| Compound | Case | Functional | Remark | Result |
|---|---|---|---|---|
| amorphous SiO₂ surface with an OH density of 4.1 nm⁻² | reaction OH* + Si(OH)(OtBu)3 → C12H27O4Si* + H2O (Si(OH)(OtBu)3 = tris(tert-butoxy)(hydroxy)silane), 1.45 nm² supercell | r²SCAN+rVV10 | one patch of a glass that a learned potential made; the slab has a lower form | length of the new Si-O bond in the product 1.61 Å |
| monoclinic HfO₂(001) after amination to coverages of 3.8 nm⁻² bridging NH₂ and 3.8 nm⁻² bridging OH | reaction SiMe3(NMe2) → SiMe3* + NMe2* (SiMe3(NMe2) = (dimethylamino)trimethylsilane), 1.06 nm² supercell | r²SCAN+rVV10 | the slab has a lower form | length of the new Si-O bond in the product 1.69 Å; length of the new N-Hf bond in the product 2.16 Å |
| Si(111), with one H on each top Si atom | etch step (*Si)3SiH + H2O(g) + H2O(g) → (*Si)3Si(OH) + H2(g) + H2O(g) (H2O replacing H, with a second H2O as the proton's relay), 1.15 nm² cell | r²SCAN+rVV10 | - | length of the newly formed Si-O bond in the product 1.66 Å |
| amorphous Si₃N₄ with surface densities of 4.3 NH₂ and 4.3 NH per nm² | reaction NH2* + OctPO3H2 → C8H18O3P* + NH3 (OctPO3H2 = octylphosphonic acid), 2.33 nm² supercell | r²SCAN+rVV10 | its edge-sharing tetrahedra may be unusually reactive; one patch of a glass that a learned potential made; other bonds change too; the slab has a lower form | length of the new Si-O bond in the product 1.72 Å |
| hydroxylated (0001) surface of α-Al₂O₃ with a bridging OH density of 15.3 nm⁻² | reaction O-H* + O-SiH3* → (O)2SiH2* + H2 (later ligand exchange; following O-H* + SiH3(NiPr2) → O-SiH3* + HNiPr2; the grafted Si is bonded to one O of the surface), 1.37 nm² surface cell | r²SCAN+rVV10 | - | Si-O bond length of the newly formed bond in the product 1.65 Å |